Q: What does G₀W₀@r2SCAN give for the barium hafnium oxide Ba₃Hf₂O₇ (I4/mmm)?
A: The calculated E_g (G0W0) is 5.67 eV.

Q: What does r2SCAN+rVV10 give for the ordered Hf₀.₅Zr₀.₅O₂ (101̄) surface (P2₁/c)?
A: The γ_surf is 1.63 J/m^2.